{"formula": "HfCrRuAl", "sg": "F-43m", "xc": "PBEsol+DMFT", "largest lasting moment of a d shell in the paramagnet [μB]": 3.011, "largest instantaneous moment of a d shell [μB]": 3.319}
{"formula": "SrNiGeN(100) slab", "sg": "P4/nmm, no. 129", "case": "thickness t = 3.8 Å", "xc": "PBEsol+DMFT", "largest lasting moment of a d shell in the paramagnet [μB]": 0.000, "largest instantaneous moment of a d shell [μB]": 0.598, "mass enhancement of the quasiparticles": 1.004}
{"formula": "MnFeZrSi₂", "sg": "I-4m2, no. 119", "case": "point defect Ti_Zr, 1/5 substitution", "xc": "PBEsol+DMFT", "largest lasting moment of a d shell in the paramagnet [μB]": 2.625, "largest instantaneous moment of a d shell [μB]": 2.989}
{"formula": "TaTe₄ (tantalum tetratelluride)", "sg": "P4/mcc, no. 124", "case": "substitutional vanadium on the tantalum site, 1/8 substitution", "xc": "PBEsol+DMFT", "largest lasting moment of a d shell in the paramagnet [μB]": 1.704, "largest instantaneous moment of a d shell [μB]": 2.348}
{"formula": "Nb₂W", "sg": "I4/mmm, no. 139", "xc": "PBEsol+DMFT", "largest lasting moment of a d shell in the paramagnet [μB]": 0.098, "largest instantaneous moment of a d shell [μB]": 1.723, "mass enhancement of the quasiparticles": 1.065}
{"formula": "Sc5Ru4In", "sg": "P4/mmm", "case": "(101) surface, 9.4 Å film", "xc": "PBEsol+DMFT", "largest lasting moment of a d shell in the paramagnet [μB]": 0.238, "largest instantaneous moment of a d shell [μB]": 1.479, "mass enhancement of the quasiparticles": 1.111}
{"formula": "BaRuO₃ (barium ruthenate)", "sg": "P6₃mc, no. 186", "xc": "PBEsol+DMFT", "largest lasting moment of a d shell in the paramagnet [μB]": 0.765, "largest instantaneous moment of a d shell [μB]": 1.661}
{"formula": "marcasite-type cobalt diselenide(010) slab", "case": "thickness t = 8.6 Å", "xc": "PBEsol+DMFT", "largest lasting moment of a d shell in the paramagnet [μB]": 0.480, "largest instantaneous moment of a d shell [μB]": 1.454, "mass enhancement of the quasiparticles": 1.740}
{"formula": "Hf₂CrSi₂", "sg": "P4/mbm, no. 127", "xc": "PBEsol+DMFT", "largest lasting moment of a d shell in the paramagnet [μB]": 0.581, "largest instantaneous moment of a d shell [μB]": 2.067, "mass enhancement of the quasiparticles": 1.355}
{"formula": "Y₂Ni₂O₇", "sg": "Fd-3m, no. 227", "case": "point defect N_O (next to 2 Ni), 1/28 substitution", "xc": "PBEsol+DMFT", "largest lasting moment of a d shell in the paramagnet [μB]": 0.134, "largest instantaneous moment of a d shell [μB]": 1.241}
{"formula": "Zr₂PdAu", "sg": "P4/mmm, no. 123", "case": "neutral point defect Au_Pd, cell size N_atoms = 32", "xc": "PBEsol+DMFT", "largest lasting moment of a d shell in the paramagnet [μB]": 0.023, "largest instantaneous moment of a d shell [μB]": 0.774}
{"formula": "Cr4InGeC2", "sg": "P-6m2", "case": "neutral Ge vacancy, 32-atom cell", "xc": "PBEsol+DMFT", "largest lasting moment of a d shell in the paramagnet [μB]": 0.576, "largest instantaneous moment of a d shell [μB]": 2.046}
{"formula": "Mo2CrPtN", "sg": "P4/mmm", "case": "neutral Cr-on-Mo antisite, 30-atom cell", "xc": "PBEsol+DMFT", "largest lasting moment of a d shell in the paramagnet [μB]": 2.680, "largest instantaneous moment of a d shell [μB]": 3.151}
{"formula": "NiPt₃S₄", "sg": "Fmmm, no. 69", "xc": "PBEsol+DMFT", "largest lasting moment of a d shell in the paramagnet [μB]": 0.232, "largest instantaneous moment of a d shell [μB]": 0.984, "mass enhancement of the quasiparticles": 1.243}
{"formula": "Hf₃MnN", "sg": "Cmcm, no. 63", "case": "neutral point defect V_Mn, cell size N_atoms = 30", "xc": "PBEsol+DMFT", "largest lasting moment of a d shell in the paramagnet [μB]": 0.673, "largest instantaneous moment of a d shell [μB]": 2.103}
{"formula": "C14 TaCo₂", "xc": "PBEsol+DMFT", "largest lasting moment of a d shell in the paramagnet [μB]": 0.371, "largest instantaneous moment of a d shell [μB]": 1.513}